Compound	Symmetry	Case	Functional	Remark	Result	observed
barium disilicide	No. 57	temperature: 300	Boltzmann equation in PET-MAD, on a structure that the potential relaxed and DFT didn't	-	isotropic average of the lattice thermal conductivity κl at 300 K from MLP-based BTE calculations 1.07 W/(m K); MLIP-BTE lattice thermal conductivity κL in the best-conducting direction at 300 K 1.31 W/(m K); lowest directional lattice thermal conductivity at 300 K from the Boltzmann transport equation with a machine-learning interatomic potential 0.82 W/(m K); ratio of maximum to minimum directional lattice thermal conductivity at 300 K from the Boltzmann transport equation with a machine learning interatomic potential 1.59; average isotopically pure lattice thermal conductivity at 300 K (BTE, machine-learning potential) 1.07 W/(m K); MLIP-predicted mean relative line width of the phonon modes at 300 K from the Peierls-Boltzmann equation 3.97 %	BaSi2 (Pnma): thermal conductivity 1.55 W/(m K) (293 K)
zirconium ruthenium oxide (ZrRu2O7)	No. 52	-	r2SCAN+rVV10	-	D_calc 6.00 g/cm3; decomposition energy (negative if stable) 78 meV atom⁻¹; cohesive energy per atom 5.75 eV/atom	-
hafnium tungsten carbide (HfW4C5)	No. 194	-	r2SCAN	-	bulk modulus B0 365 GPa	-
indium molybdenum oxide (In2MoO6)	No. 193	-	r2SCAN	-	enthalpy of formation -1.69 eV/atom	-
titanium vanadium oxide (TiV3O8)	No. 1	-	r2SCAN+U	-	E(trial's own order) − E(lowest order found, collinear or not) 0.0 meV per magnetic atom; stabilisation energy of non-collinear magnetic order at fixed crystal structure 0.0 meV per magnetic atom; noncollinear (NCL) energy gain ΔE vs. the lowest collinear (CL) state 0.0 meV per magnetic atom; noncoplanar energy gain ΔE vs. the lowest collinear or coplanar spin arrangement 0.0 meV per magnetic atom; ΔE = E(FM) − E(lowest order, noncollinear included) 0.0 meV per magnetic atom; magnetization allowing for noncollinear spins 0.25 T	-
nickel niobium oxide (Ni2NbO5)	No. 1	-	r2SCAN+U	-	D_calc 5.86 g/cm3	-
barium zirconium niobium selenide (BaZrNbSe5)	No. 1	-	r2SCAN	-	D_calc 5.08 g/cm3; decomposition energy (negative if stable) 45 meV atom⁻¹; cohesive energy per atom 4.90 eV/atom; N(EF) 0.18 per eV per atom	-
Re3FeIr2	P-6m2	-	r2SCAN	-	enthalpy of formation -0.07 eV/atom	-
Ba4Mn2Ti2O11	P42/mmc	-	HSE06	-	calculated Eg 1.71 eV	-
calcium zinc oxide (Ca2ZnO3)	No. 36	-	HSE06	-	calculated lowest direct bandgap 4.20 eV	-
lanthanum gallium oxide (LaGa3O6)	No. 61	-	r2SCAN	-	calculated Eg 3.49 eV	-
CuFeSc2O5	P-6m2	-	LDA+U, by the generalised Bloch theorem	-	spin-spiral wavelength λ (generalised Bloch theorem) 5 angstrom	-
CoRh3O6	Pc	-	r2SCAN+U	-	net magnetic moment μ 0.20 μB per atom	-
Co2GaTaS6	P63/mmc	-	r2SCAN+rVV10	-	enthalpy of formation -0.76 eV/atom	-
Co2Ga3 intermetallic	No. 139	-	r2SCAN	the magnetic order is undecided	largest atomic magnetic moment 1.63 μB; net magnetization 0.24 T; absolute spin polarisation at the Fermi level 21 %; ferromagnetic stabilization energy relative to the lowest competing magnetic order 1 meV per magnetic atom	-
calcium scandate	No. 12	-	r2SCAN	-	bulk modulus B0 143 GPa	-